DFT results

According to r²SCAN, La3Rh9SiB5 [P-62m] has a room-temperature resistivity of 30.5 μΩ-cm.
According to r²SCAN, ThCoGe3 [I4mm] has a room-temperature resistivity of 24.4 μΩ-cm.
According to GGA-PBEsol, rock-salt ScBi has a room-temperature resistivity of 17.9 μΩ-cm.
At the r²SCAN level, triclinic Sc<sub>7</sub>ZrO<sub>4</sub> [P1, #1] shows a room-temperature resistivity of 78.7 μΩ-cm.
At the r²SCAN level, tetragonal V<sub>2</sub>Mo<sub>3</sub>H [I-4m2, #119] shows a room-temperature resistivity of 10.8 μΩ-cm.
At the GGA-PBEsol level, tetragonal ScHfN<sub>2</sub> [P4/mmm, #123] shows a room-temperature resistivity of 9.1 μΩ-cm.